α-cristobalite SiO2(101) surface with 4.9 NH2 groups per nm², Zr atom (in C6H18N3Zr; bonded to 3 N, and to 2 N of the surface) of the adsorbed product of the step N-H* + Zr(NMe2)4 → N-Zr(NMe2)3* + HNMe2, coverage 0.61 per nm² / HSE06 ΔSCF on r2SCAN+rVV10 geometries (remark: not checked against measurements; one of several forms of this termination; the surface is metastable, as it has a lower form; the product may have lower forms; less sure for a transition metal in a compound) / core-level Zr 3d5/2 binding-energy shift (relative to Zr bonded to 4 N in gaseous Zr(NMe2)4) -0.51 eV
monoclinic ZrO2 (P21/c), Au on Zr's site, net spin 1 μB at charge -2 and 0 μB at charge -3, in a metastable form at charge -3 / HISS (remark: the host also self-traps holes; such values missed their lab check) / emission width at 0 K (hole capture at charge -3) 0.52 eV
Pt(acac)2 + BCl3 → Pt(acac)Cl + BCl2OC(CH3)(CHC(CH3)(O)) (gas phase), acac: acetylacetonate / transition-state theory with Eckart tunneling on PBE0-D3(BJ)//ωB97X-D3(BJ) (remark: not checked against measurements; the pair may be trapped as a complex) / log10 of the rate constant in cm³ molecule⁻¹ s⁻¹ (100 °C, high-pressure limit) -19.7 / log10 of the rate constant in cm³ molecule⁻¹ s⁻¹ (200 °C, high-pressure limit) -18.7 / log10 of the rate constant in cm³ molecule⁻¹ s⁻¹ (300 °C, high-pressure limit) -18.0 / log10 of the rate constant in cm³ molecule⁻¹ s⁻¹ (400 °C, high-pressure limit) -17.5
amorphous Si4O5N2 network, reaction Si-N + H2 → Si-H + H-N of one molecule with one Si-N bond, at one 1.8 Å bond picked for a low transition state, with the attacked Si bonded to 3 N and 1 O, and the leaving N to 3 Si at angles of 88° and 129° to the bond / r2SCAN+rVV10 (remark: this method missed its lab check on reaction energies; a learned potential made the glass) / free energy of reaction (each gas at 1 bar, 25 °C) 0.53 eV / free energy of reaction (each gas at 1 bar, 400 °C) 1.03 eV / free energy of reaction (each gas at 1 bar, 900 °C) 1.71 eV
reaction Cu(acac)2* + H* → Cu(acac)* + Hacac* on Al-terminated θ-CuAl2(001), Hacac: acetylacetone (enol), acac: acetylacetonate / optB88-vdW//rev-vdW-DF2 (remark: the same calculation in rev-vdW-DF2 missed its lab check; the surface itself rearranges) / activation barrier from the separately adsorbed reactants 2.48 eV
dissociation of adsorbed WCl into adsorbed W and Cl on the Si-terminated (112) surface of tetragonal WSi2 at an initial iodine coverage of 4.8 atoms/nm², 1.24 nm² cell / r2SCAN+rVV10//rev-vdW-DF2 (remark: the same calculation in rev-vdW-DF2 missed its lab check on clean surfaces' barriers; the saddle has no imaginary mode on a rigid slab; the surface itself rearranges; the layer rearranges into a higher form than its reference, and a lower one may exist) / activation barrier from the adsorbed reactant 0.31 eV / energy of the transition state less that on the clean surface, both relative to the gas -0.45 eV
amorphous In-Ga-Zn oxide (In:Ga:Zn = 10:1:1), In atom (bonded to 5 O; to 6 O without the defect; 2.60 Å from the defect) at an O vacancy holding one H (charge +1; as H on metal; the missing O was bonded to 4 In; nearest metals In at 2.0 Å, In at 2.5 Å, In at 2.6 Å, In at 3.4 Å and In at 4.2 Å) / HSE06 on r2SCAN geometries (remark: such values missed their lab check, which had only other elements; a learned potential made the glass) / quadrupole coupling C_Q of ¹¹⁵In 228 MHz
single layer SnGeTe2 of SnS type (upper: Ge and Te, lower: Sn and Te), relaxed from a polar start / HSE06 on r2SCAN+rVV10 geometries (remark: not checked against measurements) / valence band maximum relative to the vacuum above (at 0.80 of the way from Γ to X) -4.575 eV / conduction band minimum relative to the vacuum above (at 0.12 of the way from Y to S) -3.400 eV
hydrogenated amorphous silicon carbonitride (SiCN:H) with 21% H (modelled as Si46N32C26H28), reaction Si-N + H2 → Si-H + H-N of one molecule with one Si-N bond, at one 1.74 Å bond picked as typical, with the attacked Si bonded to 2 N and 2 C, and the leaving N to 3 Si at angles of 90° and 129° to the bond, at the transition state / r2SCAN+rVV10 (remark: the glass is a bond-switching model; other bonds change too; the highest of 2 saddles; the attacked bond doesn't fully break) / Bader charge of the attacked Si 2.95 e / Bader charge of the leaving N -2.20 e / Bader charge of the molecule's attacking H -0.50 e / Bader charge of the transferred H 0.31 e
a-In–Ga–Zn–O with cation ratio In:Ga:Zn = 5:1:3, In atom (bonded to 6 O; 3.84 Å from the defect) at an O vacancy (charge 0; the missing O was bonded to 3 In and 1 Zn; nearest metals Zn at 1.7 Å, In at 2.0 Å, In at 2.2 Å, In at 2.8 Å and Zn at 3.0 Å) / DFT (r2SCAN) (remark: such values missed their lab check, which had only other elements; a learned potential made the glass; it may ionize in a larger cell) / quadrupole coupling C_Q of ¹¹⁵In -198 MHz / field-gradient asymmetry η 0.64
β-Si3N4(0001) with 6.0 NH2 and 6.0 NH per nm², band of the bend of NH bonded to two Si (mixed with the antisymmetric Si-N stretch of NH bonded to two Si; the higher in wavenumber of 2 such; 2 modes per cell) at the reacting site after the step N-H* + HfCl4 → N-HfCl3* + HCl, 1.5 nm² cell / rev-vdW-DF2 (remark: such values missed their lab check in r2SCAN+rVV10; the product may have lower forms) / harmonic wavenumber (intensity-weighted mean) 1134 cm-1
solid Hg(C9H18NS2)2 (C9H18NS2 has SMILES CC(C)CN(CC(C)C)C(=S)[S-]), molecular crystal, space group C2/c, 4 formula units per primitive cell / PBE0-D4//rev-vdW-DF2 (remark: the same calculation in rev-vdW-DF2 missed its lab check on differences between like compounds) / static sublimation energy (no vibrations) 156.1 kJ/mol / sublimation enthalpy at 298 K (estimated as the static energy minus 2RT) 151.1 kJ/mol / D4 dispersion part of the static sublimation energy 175.7 kJ/mol
a Ga vacancy near the interface of HfO2 on GaN(0001), 3.5 Å into the GaN from interface 1, the Ga face, (0001), of GaN against HfO2, at a site bonded to 4 N / DFT (r2SCAN) (remark: one site in one model; a metastable level in HSE06; a lower electronic state wasn't relaxed; the defect moves or rebonds away from this site; includes a wider rearrangement of the stack; the same calculation in HSE06 missed its lab check) / transition level above valence band of GaN (+2/+1) 1.73 eV
the reactant complex of the gas-phase protolysis InCl2F + HF → InClF2 + HCl, singlet / ωB97M-V//ωB97X-D3(BJ) (remark: not checked against measurements) / enthalpy at 298 K relative to the separated reactants -42.5 kJ/mol
β-PbF2(111), reaction PbBr2* → Pb vacancy + PbBr2(g) at a top Pb atom (originally bonded to 7 F), 1.35 nm² cell / rev-vdW-DF2//r2SCAN+rVV10 (remark: not checked against measurements; may include a rearrangement of the surface; the vacancy's form may be peculiar to r2SCAN+rVV10) / desorption energy of the etch product 2.56 eV
amorphous form of Ga2O3, O atom (bonded to 3 Ga at 1.85 to 2.03 Å), defect-free, quenched sample 6 / LAK on r2SCAN geometries (remark: such values missed their lab check; a learned potential made the glass) / quadrupole coupling C_Q of ¹⁷O 3.55 MHz
HF-mediated Zr–O bond scission in the ZrO2 model cluster Zr(OH)3-OZr(OH)3 in water, 4 further explicit waters, etchant at 1 mol/L, a path on which the metal first binds the new group / r2SCAN-D4/SMD//B3LYP-D4 (remark: this method missed its lab check; includes the metal's uptake of water; the metal may hold too few waters; forms with a further bridge, which can be much lower, were left out) / Gibbs energy of the third intermediate relative to the separated reactants (with the bond whole and a new group other than water on the metal, 25 °C) -85.3 kJ/mol / Gibbs energy of the fourth transition state relative to the separated reactants (Zr-O breaks, 25 °C) -83.0 kJ/mol / Gibbs energy of the product complex relative to the separated reactants (25 °C) -108.9 kJ/mol
second transition-state structure for breaking the In-As bond between In(OH)2(H2O) and AsH2 in an InAs cluster model through acid hydrolysis by H3O⁺ in aqueous solution, 6 further explicit waters, etchant at 1 mol/L, hydrolysis; at this point: In-As breaks / ωB97M-V/SMD//B3LYP-D4 (remark: the vibrations don't confirm a saddle) / In-As Wiberg bond order (bond to the leaving group) 0.23 / intrinsic atomic orbital charge on the central In 1.51 e / intrinsic atomic orbital charge on the leaving As 0.19 e
initially bare cubic TaN(100), then modified (added Cl: 5.2 per nm²), recoil ejection of Cl from the surface, kick along the outward normal to the Cl atom, which has 1 Cl-Ta bond to the surface and is outermost, 0.77 nm² cell at 0 K / RPBE on r2SCAN geometries (remark: not checked against measurements) / frozen-atom removal energy (to take neutral Cl far away with every atom frozen) 3.96 eV
(111) face of bare platinum, ordered monolayer of the alcohol C8H18O (R-OH → RO* + ½ H2, R = octyl), 4.28 molecules per nm², 2 per cell / rev-vdW-DF2 (remark: not checked against measurements) / reaction energy per molecule (from the uncoated surface and the gas, negative if favourable) -0.18 eV / reaction energy per area (from the uncoated surface and the gas, negative if favourable) -0.8 eV/nm² / work function of the uncoated surface 5.99 eV
bare Si(100), with buckled dimers (p(2×2)), N atom (bonded to 2 C and Zr, and to Si of the surface; one of 2 alike) of intact adsorbed Zr(NEtMe)4, coverage 0.42 per nm² / r2SCAN ΔSCF on r2SCAN+rVV10 geometries (remark: its lab check passed, but had no case like this; partly dissociated, with a bond stretched by over 18%) / core-level N 1s binding energy (from the vacuum level of the adsorbate-free surface, calibrated to one measured line) 404.13 eV
NaCl (sodium chloride) (No. 225), in tension along [110], other stresses relaxed / DFT-PBEsol (remark: past the first instability in r2SCAN) / true tensile stress (at 37.5% tensile strain) 5.09 GPa
one scandium atom substituting for nickel in the uppermost plane of the nickel-terminated (100) face of delta-Ni2Si, axes b < a < c / BEEF-vdW on rescaled rev-vdW-DF2 geometries (remark: the same calculation in rev-vdW-DF2 missed its lab check on pure metals; the clean slab may be magnetic) / substitution energy (Sc taken from solid Sc, Ni returned to ferromagnetic solid Ni) -0.84 eV
zircon-type hafnium silicate, substitutional Zn on the Hf site, net spin 0 μB at charge 0 and 1 μB at charge -1, in a metastable form at charge -1 / hybrid DFT (HSE06) (remark: one charge is never the lowest (negative U)) / mass-weighted displacement ΔQ between the charge states (0/-1) 6.27 amu^½ Å / largest displacement of an atom between the charge states (0/-1) 0.89 Å